orthorhombic Ta₄CdRh₁₁ (No. 40), well-separated dopants by HSE06 (remark: doubtful: it includes the strain energy of another functional's geometry) → energy of the pair relative to the two isolated defects 0.096 eV
triclinic Ta₉As₂Te₁₆ (No. 1), pair in the middle configuration by r2SCAN+rVV10+SOC (remark: doubtful: it includes the strain energy of another functional's geometry) → energy of the pair relative to the two isolated defects 0.190 eV
Zr₆PS₉Te₂, sheet, dopants close together by CHGNet 0.3.0 (machine-learned potential) → energy of the pair relative to the two isolated defects -0.010 eV
Rb3K3Pd3SiC5 (P31m), middle pair by r2SCAN (remark: doubtful) → energy of the pair relative to the two isolated defects 0.969 eV
Pt14BiSi20 (P1), far pair by PBEsol (remark: doubtful: the cells may differ in a second way, such as a distortion that only some of them made, so their differences needn't come from the stated change) → energy of the pair relative to the two isolated defects -0.043 eV
orthorhombic Pt₄LiCu₁₁ (No. 40), well-separated dopants by SevenNet-l3i5 (machine-learned potential) → energy of the pair relative to the two isolated defects 0.019 eV
orthorhombic Sc₂Mo₂Cr₇Co (No. 35), dopants close together by LDA (remark: doubtful: it includes the strain energy of another functional's geometry) → energy of the pair relative to the two isolated defects -0.131 eV
trigonal Ga₁₁GeSe₆S₆ (No. 157), dopants close together by r2SCAN+D3(BJ) (remark: doubtful: the reference from which the result counts may be unsound) → energy of the pair relative to the two isolated defects -1.065 eV
Ti2Ir13Rh (Amm2), far pair by OFR2 (remark: doubtful: it includes the strain energy of another functional's geometry) → energy of the pair relative to the two isolated defects 0.057 eV
triclinic Ba₉LaAu₄Bi₂ (No. 1), dopants close together by PBEsol (remark: doubtful: the reference from which the result counts may be unsound) → energy of the pair relative to the two isolated defects -0.303 eV
monoclinic Ca₃Ta₃WN₇Cl (No. 8), pair in the middle configuration by LDA (remark: doubtful: it includes the strain energy of another functional's geometry) → energy of the pair relative to the two isolated defects -2.914 eV
tetragonal Ni₇SiAl₈ (No. 139), dopants close together by TM (remark: doubtful: it includes the strain energy of another functional's geometry) → energy of the pair relative to the two isolated defects 0.123 eV
triclinic Zr₇TiCo₄ (No. 1), pair in the middle configuration by EAM (force field) (remark: doubtful: it relaxed to a cell whose proportions differ from the given one's by over 8%) → energy of the pair relative to the two isolated defects 0.038 eV
triclinic Zn₄AuP₇ (No. 1), well-separated dopants by PET-OMat-S (machine-learned potential) → energy of the pair relative to the two isolated defects 0.043 eV
monoclinic K₈CaSe₉ (No. 8), pair in the middle configuration by r2SCAN (remark: doubtful) → energy of the pair relative to the two isolated defects -0.497 eV
triclinic Mg₉AlPd₄Cu₂ (No. 1), dopants close together by rMS-RPBEl (remark: doubtful: it includes the strain energy of another functional's geometry) → energy of the pair relative to the two isolated defects 0.104 eV